Relaxed structures from a DFT study of Si on Ga's site at the Ga core of the 90° Shockley partial in GaP (F-43m)

They can include metastable forms and reference structures, such as a clean host or a free molecule. Learned potentials proposed many of the starting structures, and made any amorphous part.

The defect in the dipole's cell (Ga287P288Si, charge +3), relaxed in r2SCAN:
576
Lattice="18.8726 -18.9398 0.0166 21.1277 18.9398 -0.0294 0 0 15.4207" pbc="T T T"
P 10.56 -9.866 0.016
P 17.275 -9.853 0.009
P 23.922 -9.837 0.004
Ga 19.504 -9.067 0.007
Ga 26.138 -9.071 0.001
P 19.543 -6.704 0.013
P 26.161 -6.72 0.009
Ga 28.376 -5.96 0.026
Ga 8.267 -5.902 0.004
Ga 15.099 -5.904 0.01
Ga 21.772 -5.913 0.009
P 28.44 -3.595 0.019
P 15.218 -3.539 0.016
P 21.895 -3.549 0.009
Ga 17.494 -2.756 0.016
Ga 24.127 -2.756 0
P 17.809 -0.405 0.038
Ga 20.054 0.405 0.006
P 34.082 2.713 -0.001
P 20.335 2.758 0.008
P 13.821 2.877 0.006
Ga 16.021 3.612 0.008
Ga 22.58 3.559 0
P 16.074 5.949 0.013
P 22.684 5.919 0.001
P 29.432 5.858 0.031
Ga 18.285 6.722 0.003
Ga 24.926 6.697 0.003
Ga 31.678 6.678 -0.004
P 11.671 9.055 -0.008
P 18.296 9.072 0.005
P 24.957 9.065 -0.004
Ga 13.882 9.818 0.03
Ga 20.507 9.862 -0.006
Ga 27.193 9.85 0.005
P 20.461 12.223 -0.013
P 27.166 12.226 -0.016
Ga 16.051 12.946 -0.007
Ga 22.674 13.008 -0.02
Ga 29.417 3.469 0.087
P 13.853 12.161 0.071
Ga 30.661 -2.893 0.225
Ga 13.428 0.578 0.244
P 31.265 -0.6 0.748
Ga 11.167 0.642 1.216
P 33.333 -0.601 1.637
P 11.743 -3.394 1.805
P 10.574 2.854 1.792
P 16.325 -16.169 1.928
Ga 18.537 -15.365 1.928
P 18.427 -13.009 1.931
P 25.044 -12.977 1.912
Ga 13.911 -12.254 1.937
Ga 20.638 -12.216 1.928
P 13.908 -9.865 1.934
P 20.611 -9.86 1.932
P 27.226 -9.874 1.921
Ga 16.153 -9.069 1.939
Ga 22.823 -9.064 1.933
Ga 29.443 -9.136 1.932
Ga 9.439 -9.047 1.945
P 29.433 -6.806 1.939
P 16.193 -6.695 1.948
P 22.857 -6.71 1.934
P 9.449 -6.644 1.928
Ga 18.442 -5.915 1.942
Ga 25.074 -5.937 1.932
Ga 11.698 -5.81 1.882
P 4.805 -3.56 1.929
P 25.167 -3.577 1.928
Ga 33.752 -2.923 1.931
Ga 7.038 -2.778 1.947
Ga 27.381 -2.824 1.94
Ga 14.109 -2.71 1.924
Ga 20.819 -2.75 1.934
P 27.705 -0.465 1.869
P 6.645 -0.41 1.905
P 21.137 -0.397 1.921
Ga 4.343 0.413 1.9
Ga 23.406 0.404 1.865
Ga 37.755 0.412 1.883
P 4.069 2.77 1.903
P 17.036 2.762 1.942
P 23.697 2.756 1.917
Ga 32.838 3.43 1.928
Ga 25.979 3.517 1.921
Ga 6.227 3.629 1.857
Ga 19.261 3.557 1.937
Ga 12.739 3.703 1.897
P 32.794 5.835 1.916
P 19.359 5.916 1.932
P 26.055 5.891 1.925
P 12.771 6.016 1.928
Ga 8.376 6.73 1.876
Ga 14.993 6.731 1.94
Ga 21.582 6.711 1.929
P 21.611 9.073 1.924
P 28.334 9.057 1.933
Ga 17.195 9.849 1.935
Ga 23.837 9.858 1.922
P 17.151 12.2 1.931
P 23.803 12.225 1.912
Ga 19.348 13.001 1.917
Ga 26.028 13.011 1.913
P 19.236 15.361 1.901
Ga 21.426 16.166 1.894
P 21.117 18.53 1.888
Ga 31.629 -6.054 2.042
P 18.567 -3.549 1.951
P 14.576 -0.387 2.033
Ga 16.803 0.406 1.99
Ga 28.311 6.663 1.962
P 14.989 9.066 1.954
P 30.492 2.652 2.065
P 31.588 -3.717 2.174
Ga 29.859 0.363 2.376
P 11.072 -0.311 3.554
Ga 26.599 0.381 3.749
Ga 34.3 0.387 3.709
Ga 9.545 3.632 3.746
Ga 26.119 -9.111 3.848
P 12.809 -6.628 3.835
P 8.333 -3.41 3.848
Ga 10.686 -2.663 3.79
P 3.317 -0.415 3.836
P 24.389 -0.412 3.827
P 36.602 -0.414 3.751
Ga 1.072 0.407 3.827
Ga 7.249 0.627 3.845
P 34.053 2.736 3.833
P 13.728 2.788 3.826
P 7.318 2.91 3.822
Ga 22.592 3.554 3.848
Ga 36.299 3.554 3.819
P 9.474 5.968 3.806
Ga 24.936 6.703 3.85
P 24.972 9.078 3.846
P 20.459 12.215 3.845
P 27.208 12.268 3.838
Ga 22.671 13.003 3.838
P 22.555 15.366 3.824
Ga 18.126 16.169 3.821
P 19.653 -16.174 3.853
Ga 21.846 -15.364 3.852
P 15.067 -13.021 3.859
P 21.745 -13.015 3.855
Ga 17.299 -12.226 3.858
Ga 23.941 -12.216 3.851
P 10.558 -9.872 3.869
P 17.276 -9.862 3.861
P 23.91 -9.872 3.856
Ga 19.505 -9.073 3.86
Ga 12.789 -9.03 3.852
P 26.12 -6.775 3.857
P 19.546 -6.712 3.864
Ga 28.338 -6.088 3.865
Ga 15.079 -5.878 3.873
Ga 21.771 -5.917 3.86
Ga 8.324 -5.831 3.861
P 28.33 -3.77 3.854
P 21.891 -3.557 3.859
P 34.843 -3.62 3.875
P 15.17 -3.504 3.888
Ga 3.635 -2.783 3.851
Ga 24.118 -2.769 3.852
Ga 17.468 -2.742 3.876
P 17.806 -0.392 3.935
Ga 13.441 0.428 3.911
Ga 20.075 0.404 3.877
P 27.075 2.71 3.873
P 20.345 2.759 3.859
Ga 15.962 3.557 3.862
P 16.047 5.913 3.867
P 22.694 5.919 3.851
P 29.426 5.853 3.916
Ga 18.266 6.698 3.859
Ga 31.677 6.668 3.852
Ga 11.679 6.753 3.854
P 11.665 9.081 3.861
P 18.288 9.054 3.858
Ga 13.89 9.808 3.889
Ga 20.499 9.853 3.852
Ga 27.212 9.876 3.854
P 13.87 12.141 3.928
Ga 16.052 12.962 3.865
Ga 29.401 3.463 3.984
Ga 30.445 -2.922 4.104
P 29.876 -0.616 4.647
P 27.801 -0.609 5.515
Ga 10.485 0.635 5.569
P 33.422 -0.466 5.684
Ga 37.732 0.405 5.689
P 10.564 2.918 5.733
Ga 8.379 6.745 5.742
P 21.131 18.539 5.718
P 16.307 -16.175 5.777
Ga 18.528 -15.375 5.78
P 18.42 -13.016 5.786
P 25.05 -12.971 5.786
Ga 13.944 -12.212 5.787
Ga 20.635 -12.225 5.786
P 20.606 -9.867 5.788
P 27.227 -9.858 5.776
P 13.922 -9.834 5.779
Ga 9.437 -9.051 5.797
Ga 16.164 -9.06 5.787
Ga 22.818 -9.075 5.784
Ga 29.44 -9.109 5.807
P 29.433 -6.777 5.814
P 9.445 -6.651 5.793
P 16.203 -6.693 5.787
P 22.846 -6.723 5.789
Ga 25.063 -5.964 5.786
Ga 18.45 -5.914 5.79
Ga 11.699 -5.837 5.78
P 4.811 -3.561 5.773
P 18.575 -3.553 5.79
P 25.134 -3.612 5.786
P 11.746 -3.432 5.775
Ga 27.343 -2.916 5.765
Ga 7.043 -2.771 5.758
Ga 20.825 -2.754 5.787
Ga 33.734 -2.83 5.787
Ga 14.07 -2.68 5.83
P 6.626 -0.4 5.799
P 21.143 -0.402 5.796
Ga 4.345 0.42 5.764
Ga 16.657 0.415 5.846
Ga 23.38 0.414 5.772
P 4.082 2.775 5.761
P 17.018 2.762 5.795
P 23.68 2.764 5.783
Ga 25.946 3.545 5.775
Ga 32.921 3.54 5.8
Ga 6.242 3.635 5.796
Ga 12.8 3.648 5.779
Ga 19.256 3.55 5.783
P 19.358 5.913 5.786
P 26.043 5.91 5.785
P 32.843 5.908 5.777
P 12.768 5.977 5.778
Ga 14.989 6.72 5.799
Ga 21.585 6.706 5.778
Ga 28.296 6.687 5.818
P 14.988 9.059 5.815
P 21.614 9.07 5.778
P 28.328 9.071 5.79
Ga 17.198 9.839 5.786
Ga 23.841 9.854 5.774
P 17.16 12.188 5.782
P 23.807 12.223 5.765
Ga 19.352 13.009 5.77
Ga 26.033 13.009 5.763
P 19.239 15.372 5.752
Ga 21.433 16.174 5.75
Ga 31.639 -6.041 5.868
P 30.687 2.701 5.924
P 31.607 -3.701 5.95
P 14.322 -0.316 5.957
Ga 31.285 0.407 6.228
P 9.814 -0.408 7.526
Ga 10.429 -2.737 7.643
P 24.542 -0.41 7.636
P 36.744 -0.421 7.646
Ga 26.85 0.385 7.585
Ga 34.536 0.373 7.564
P 19.652 -16.174 7.705
Ga 21.847 -15.369 7.711
P 15.072 -13.01 7.715
P 21.753 -13.012 7.71
Ga 17.302 -12.218 7.716
Ga 23.944 -12.185 7.71
P 10.558 -9.863 7.728
P 17.275 -9.853 7.717
P 23.925 -9.84 7.711
Ga 19.505 -9.067 7.716
Ga 26.14 -9.069 7.706
Ga 12.797 -9.05 7.713
P 12.833 -6.662 7.697
P 19.544 -6.704 7.72
P 26.161 -6.718 7.716
Ga 28.377 -5.96 7.735
Ga 8.266 -5.904 7.722
Ga 15.097 -5.901 7.716
Ga 21.773 -5.913 7.717
P 28.439 -3.595 7.729
P 34.836 -3.643 7.7
P 8.187 -3.53 7.718
P 15.216 -3.534 7.713
P 21.895 -3.55 7.716
Ga 3.667 -2.765 7.712
Ga 17.493 -2.754 7.719
Ga 24.127 -2.757 7.708
P 3.37 -0.397 7.728
P 17.805 -0.402 7.723
Ga 1.083 0.407 7.69
Ga 20.052 0.406 7.703
Ga 7.626 0.465 7.749
P 27.111 2.73 7.677
P 34.083 2.714 7.708
P 7.351 2.813 7.692
P 20.334 2.759 7.713
P 13.828 2.896 7.732
Ga 16.028 3.62 7.73
Ga 22.58 3.56 7.708
Ga 36.306 3.567 7.69
Ga 9.498 3.69 7.679
P 22.684 5.92 7.711
P 29.432 5.859 7.742
P 9.473 6.008 7.674
P 16.082 5.958 7.727
Ga 11.689 6.744 7.707
Ga 18.292 6.729 7.716
Ga 24.926 6.698 7.713
Ga 31.677 6.68 7.708
P 11.675 9.071 7.708
P 18.303 9.079 7.716
P 24.957 9.066 7.708
Ga 13.888 9.827 7.744
Ga 20.513 9.87 7.706
Ga 27.193 9.851 7.717
P 20.471 12.232 7.698
P 27.167 12.227 7.7
Ga 16.054 12.95 7.705
Ga 22.685 13.018 7.693
P 22.579 15.384 7.678
Ga 18.127 16.151 7.683
Ga 29.416 3.469 7.797
P 13.856 12.169 7.783
Ga 30.661 -2.893 7.936
Ga 13.4 0.603 7.998
P 31.263 -0.6 8.458
Ga 11.184 0.633 9.113
P 33.332 -0.599 9.345
P 11.774 -3.415 9.538
P 16.328 -16.167 9.634
Ga 18.541 -15.365 9.635
P 18.429 -13.009 9.638
P 25.045 -12.973 9.626
Ga 13.911 -12.253 9.645
Ga 20.641 -12.217 9.636
P 13.909 -9.865 9.642
P 20.612 -9.859 9.64
P 27.221 -9.848 9.635
Ga 16.153 -9.069 9.647
Ga 22.824 -9.064 9.64
Ga 29.444 -9.127 9.648
P 22.856 -6.709 9.642
P 9.452 -6.639 9.647
Ga 18.443 -5.913 9.649
Ga 25.073 -5.936 9.64
Ga 11.708 -5.823 9.604
P 25.166 -3.576 9.637
P 4.832 -3.532 9.649
Ga 33.752 -2.921 9.641
Ga 27.38 -2.823 9.65
Ga 14.136 -2.706 9.633
Ga 20.82 -2.749 9.641
P 27.704 -0.464 9.58
P 21.136 -0.396 9.622
Ga 23.406 0.404 9.571
Ga 37.764 0.415 9.581
P 4.074 2.767 9.62
P 23.698 2.756 9.625
P 10.569 2.869 9.562
Ga 32.838 3.431 9.638
Ga 25.98 3.518 9.63
Ga 6.228 3.629 9.599
Ga 19.271 3.561 9.648
Ga 12.738 3.708 9.627
P 32.794 5.835 9.626
P 19.366 5.92 9.644
P 26.056 5.892 9.634
P 12.777 6.022 9.648
Ga 21.588 6.717 9.64
Ga 8.366 6.764 9.598
P 21.617 9.08 9.636
P 28.336 9.059 9.645
Ga 17.199 9.853 9.645
Ga 23.843 9.868 9.633
P 17.155 12.204 9.642
P 23.815 12.238 9.625
Ga 19.352 13.005 9.627
Ga 26.042 13.034 9.628
P 19.24 15.364 9.61
Ga 21.431 16.169 9.602
P 21.13 18.533 9.578
Ga 9.44 -9.043 9.66
P 29.434 -6.798 9.652
P 16.194 -6.694 9.653
P 18.568 -3.547 9.655
Ga 7.06 -2.699 9.675
P 14.625 -0.387 9.73
Ga 4.463 0.42 9.67
Ga 16.836 0.403 9.688
P 17.052 2.763 9.653
Ga 14.998 6.735 9.653
Ga 28.311 6.665 9.673
P 14.993 9.071 9.666
Ga 31.631 -6.05 9.754
P 6.775 -0.326 9.777
P 30.491 2.652 9.775
P 31.588 -3.714 9.885
Ga 29.858 0.363 10.087
P 36.604 -0.413 11.45
P 11.291 -0.321 11.351
Ga 34.302 0.387 11.415
Ga 10.713 -2.662 11.509
P 3.298 -0.41 11.53
P 24.385 -0.411 11.537
Ga 1.065 0.409 11.524
Ga 26.596 0.381 11.459
P 34.054 2.736 11.542
P 13.759 2.777 11.532
P 7.29 2.907 11.545
Ga 36.3 3.555 11.526
Ga 9.471 3.698 11.472
P 9.475 6.017 11.519
Ga 22.671 13.005 11.548
P 22.553 15.367 11.533
Ga 18.126 16.171 11.528
P 19.647 -16.172 11.562
Ga 21.841 -15.363 11.562
P 15.068 -13.021 11.568
P 21.742 -13.012 11.564
Ga 17.3 -12.225 11.565
Ga 23.937 -12.211 11.56
P 10.56 -9.873 11.58
P 17.277 -9.86 11.57
P 23.907 -9.866 11.566
Ga 19.506 -9.072 11.568
Ga 26.113 -9.099 11.563
Ga 12.793 -9.037 11.565
P 26.117 -6.766 11.57
P 19.545 -6.71 11.573
P 12.817 -6.638 11.552
Ga 28.337 -6.084 11.578
Ga 15.086 -5.883 11.583
Ga 21.771 -5.916 11.57
Ga 8.332 -5.804 11.577
P 28.329 -3.766 11.565
P 21.889 -3.555 11.569
P 34.843 -3.619 11.584
P 15.186 -3.51 11.597
P 8.344 -3.377 11.575
Ga 3.629 -2.772 11.559
Ga 24.117 -2.769 11.562
Ga 17.481 -2.743 11.586
P 17.83 -0.394 11.64
Ga 13.551 0.414 11.646
Ga 20.09 0.405 11.585
P 27.074 2.711 11.583
P 20.354 2.76 11.57
Ga 15.977 3.559 11.572
Ga 22.597 3.556 11.558
P 16.053 5.913 11.578
P 22.698 5.922 11.561
P 29.427 5.853 11.627
Ga 18.269 6.7 11.571
Ga 24.939 6.707 11.56
Ga 31.678 6.667 11.562
Ga 11.683 6.763 11.571
P 11.67 9.09 11.575
P 18.289 9.055 11.569
P 24.977 9.084 11.557
Ga 13.893 9.812 11.601
Ga 20.5 9.855 11.563
Ga 27.217 9.886 11.565
P 13.872 12.145 11.639
P 20.459 12.216 11.555
P 27.217 12.28 11.551
Ga 16.053 12.964 11.575
Ga 29.401 3.463 11.694
Ga 30.445 -2.92 11.815
Ga 7.717 0.619 11.798
P 29.876 -0.614 12.358
Si 9.949 0.629 12.896
P 27.8 -0.607 13.226
P 33.426 -0.465 13.393
Ga 37.72 0.403 13.393
P 10.514 2.791 13.369
P 21.11 18.536 13.412
P 16.301 -16.176 13.486
Ga 18.521 -15.374 13.488
P 18.417 -13.015 13.496
P 25.036 -12.962 13.498
Ga 13.946 -12.215 13.498
Ga 20.632 -12.222 13.494
P 20.604 -9.865 13.499
P 13.924 -9.838 13.492
P 27.222 -9.848 13.491
Ga 9.439 -9.05 13.507
Ga 16.167 -9.061 13.498
Ga 22.816 -9.073 13.495
Ga 29.438 -9.107 13.518
P 29.432 -6.775 13.525
P 16.206 -6.694 13.5
P 22.844 -6.72 13.5
P 9.45 -6.649 13.501
Ga 25.061 -5.962 13.501
Ga 18.451 -5.914 13.502
Ga 11.706 -5.842 13.494
P 4.795 -3.567 13.479
P 18.578 -3.552 13.506
P 25.132 -3.61 13.499
P 11.768 -3.439 13.485
Ga 27.342 -2.914 13.476
Ga 20.827 -2.753 13.5
Ga 33.735 -2.83 13.497
Ga 7.006 -2.726 13.472
Ga 14.095 -2.69 13.542
P 6.471 -0.398 13.494
P 21.143 -0.401 13.513
Ga 4.278 0.416 13.476
Ga 23.38 0.414 13.486
P 4.059 2.777 13.474
P 17.032 2.759 13.504
P 23.681 2.764 13.495
Ga 25.947 3.545 13.486
Ga 32.922 3.539 13.51
Ga 6.219 3.643 13.479
Ga 12.755 3.57 13.468
Ga 19.264 3.55 13.494
P 12.746 5.92 13.482
P 19.361 5.912 13.496
P 26.044 5.911 13.495
P 32.844 5.906 13.487
Ga 14.967 6.692 13.506
Ga 21.586 6.705 13.489
Ga 28.297 6.688 13.528
Ga 8.364 6.758 13.451
P 14.978 9.038 13.524
P 21.613 9.068 13.488
P 28.33 9.072 13.499
Ga 17.188 9.827 13.496
Ga 23.839 9.852 13.484
P 17.154 12.178 13.492
P 23.802 12.219 13.474
Ga 19.345 13.002 13.479
Ga 26.026 13.008 13.471
P 19.231 15.366 13.461
Ga 21.422 16.171 13.456
Ga 31.639 -6.04 13.578
Ga 16.704 0.409 13.562
P 30.688 2.7 13.634
P 31.607 -3.7 13.66
P 14.402 -0.337 13.677
Ga 31.287 0.406 13.938
P 9.771 -0.347 14.987
Ga 10.41 -2.694 15.297
P 24.542 -0.409 15.35
Ga 26.85 0.386 15.296
Ga 34.537 0.372 15.276
Ga 9.475 3.644 15.323
P 19.638 -16.174 15.417
Ga 21.832 -15.363 15.412
P 15.072 -13.012 15.428
P 21.745 -13.008 15.422
Ga 17.301 -12.218 15.428
Ga 23.936 -12.181 15.417
Ga 12.798 -9.052 15.425
P 12.835 -6.665 15.41
P 34.834 -3.647 15.411
P 8.181 -3.524 15.406
Ga 3.641 -2.777 15.411
P 3.27 -0.417 15.414
P 36.745 -0.422 15.359
Ga 1.022 0.403 15.4
Ga 7.561 0.442 15.355
P 27.112 2.731 15.388
P 7.321 2.798 15.377
Ga 36.305 3.565 15.402
P 9.469 5.972 15.358
Ga 11.68 6.725 15.402
P 22.558 15.371 15.387
Ga 18.125 16.149 15.394
